PBE+D3(BJ) gives Ga3InSe2S2 in P3m1 a lattice parameter a of 3.753 Å and a lattice parameter c of 15.91 Å.
SCAN predicts that the (11-20) surface of ScAlSb2 in R3m (6.7 Å film) (remark: doubtful: the cell's symmetry or starting geometry may have kept it from a lower structure) has an E_vac − E_VBM of 4.88 eV.
DFT (LDA) predicts that Ti2CN in P4/mmm has a density of electronic states g(E) within roughly 0.4 eV on either side of the Fermi level of 0.303 states/eV per atom.
DFT (PBEsol) predicts that a neutral Si-on-Ge antisite in Si2GeC in P-4m2 (32-atom cell) has a mean radial shift ⟨Δr⟩ of the defect's first neighbours (negative if inward) of -0.039 Å and a maximum atomic displacement in the host lattice of 0.039 Å.
hybrid DFT (HSE06) predicts that a nanosheet of alpha-GaGeTe (2 layers) has an E_vac − E_VBM of 4.96 eV.
PBE+D3(BJ) gives the neutral Se vacancy (site 7 of 7) in MoW3SSe7 in P3m1 (36-atom cell, from the pure elements) a defect formation energy of 3.09 eV.
PBE+D4 predicts that the (11-20) facet of GaAlN2 (gallium aluminum nitride) in R3m (6.3 Å film) has an E_vac − E_CBM of 3.67 eV.
DFT (PBEsol) gives the (010) surface of La2HgPbSi2 in Imm2 (9.1 Å film) a nearest-neighbor distance averaged over all atoms of 2.745 Å, an extent of the slab's atomic coordinates along the surface normal of 7.670 Å and a minimum nearest-neighbour distance of 2.566 Å.
DFT (PBE) predicts that a substitutional Ge impurity at the As site (site 2 of 2) in In6PAs4Sb in R3 (1 in 8) has a lattice parameter a of 7.569 Å, a lattice parameter c of 21.70 Å, a mean distance between the dopant and its 4 nearest neighbours of 2.642 Å and a per-atom volume change ΔV/V0 of 0.116 %.
WC predicts that the (1 1 1) facet of HfRh3 intermetallic in Pm-3m (9.1 Å film) (remark: doubtful: it includes the strain energy of another functional's geometry) has a surface formation energy of 2.38 J/m².
vdW-DF gives the zincblende MgSe (1 1 0) surface in F-43m (8.4 Å film) a surface formation energy of 0.56 J/m².
LDA (VWN) gives the (1 0 0) facet of LiAg3Cl4 (lithium silver chloride) in C2/m (6.4 Å film) a theoretical electronic band gap of 1.85 eV.
DFT (PBEsol) gives Mg3MnNi2 intermetallic in Fd-3m a formation energy per atom of -0.13 eV/atom.
DFT (LDA) gives a neutral Co-on-Si antisite (next to 3 Co, 6 Si and 1 Ti) in TiCoNiSi6 (titanium cobalt nickel silicide) in P3m1 (36-atom cell, from the pure elements) (remark: doubtful: it includes the strain energy of another functional's geometry) a defect formation energy of 1.00 eV.
LAK predicts that the (1 0 0) facet of argutite (GeO2) (11.1 Å film) (remark: doubtful: it includes the strain energy of another functional's geometry) has a surface formation energy of 1.20 J/m².
DFT (r2SCAN) gives the (0 0 1) facet of CoWP (cobalt tungsten phosphide) in Pnma (6.7 Å film) a nearest-neighbor distance averaged over all atoms of 2.235 Å, an extent of the slab's atomic coordinates along the surface normal of 5.512 Å and a minimum nearest-neighbour distance of 2.139 Å.
DFT (PBEsol) predicts that MgCdZn2O4 (magnesium cadmium zinc oxide) in Pm has an average volume per atom of 12.9 Å³/atom.
rev-vdW-DF2 predicts that a nanosheet of orthorhombic Sb2Se3 in Pnma (2 layers) has an E_vac − E_CBM of 4.50 eV. As measured, Sb2Se3 (Pnma) has an electron affinity of 4.15 eV.
DFT (PBEsol) gives CdZnO2 (cadmium zinc oxide) in R3m an average volume per atom of 13.9 Å³/atom.
r²SCAN+D3(BJ)-ATM gives rocksalt NaH an ε(0) of 8.1.
PBE0@PBE predicts that a thin (0001)-oriented layer of SiO2 (about 7 Å thick) has a theoretical electronic band gap of 6.20 eV.
DFT (LDA) gives the neutral As vacancy (site 1 of 6) in GaAl2As3 (gallium aluminum arsenide) in Cm (36-atom cell) (remark: doubtful) a total magnetic moment per cell of 0.299 μ_B and a maximum local spin moment of 0.065 μ_B.
DFT (PBEsol) gives the (100) surface of FeB-type HfSi in Pnma (13.7 Å film) a nearest-neighbor distance averaged over all atoms of 2.547 Å, an extent of the slab's atomic coordinates along the surface normal of 12.05 Å and a minimum nearest-neighbour distance of 2.419 Å.
HSE06@PBE gives the AlIn2PAs2 (0 1 0) surface in Cm (6.2 Å film) a theoretical electronic band gap of 1.07 eV.